DFT results

Q: What does DFT (r2SCAN) give for an O vacancy with added N near the interface of amorphous Al2O3 on amorphous InGaZn4O7 (1.0 Å into the amorphous InGaZn4O7 from interface 1) (remark: one site in one model; a metastable level in HSE06; the glass itself may hold the carrier; the same calculation in HSE06 missed its lab check)?
A: The (0/-1) charge transition level above the a-InGaZn4O7 VBM is 0.55 eV.